| compound | space group | system | functional | plasma energy of the free electrons [eV] |
|---|---|---|---|---|
| hexagonal CaHf2N3 | P6_3/mmc | wavelength: 633, thickness: 10 | PBEsol, from the optical spectrum | 4.54 |
| MgHgIn | P4mm | wavelength: 300, thickness: 10 | PBEsol, from the optical spectrum | 7.81 |
| hexagonal Pt2SbTe | P-6m2 | - | r²SCAN+rVV10, from the optical spectrum | 6.20 |
| HfRe | Fd-3m | - | r²SCAN, from the optical spectrum | 6.95 |
| cubic PdSn4 | Im-3m | - | r²SCAN, from the optical spectrum | 8.34 |
| rhombohedral ordered Hf0.8Ti0.2N | R-3m | - | r²SCAN+rVV10, from the optical spectrum | 7.54 |
| trigonal Ca2MgTl3 | P-3m1 | wavelength: 555, thickness: 10 | PBEsol, from the optical spectrum | 6.62 |
| ThSiTe | P4/nmm | - | r²SCAN+rVV10, from the optical spectrum | 3.43 |
| monoclinic GaAl2Ge3 | P2/m | - | r²SCAN, from the optical spectrum | 10.83 |
| trigonal Ni3Be2Si4 | P-3m1 | - | r²SCAN, from the optical spectrum | 7.29 |
| hexagonal CaPdCd | P-62m | wavelength: 633, thickness: 10 | r²SCAN, from the optical spectrum | 4.62 |
| monoclinic NaNb2S4 | P2/m | wavelength: 633, thickness: 10 | r²SCAN, from the optical spectrum | 3.64 |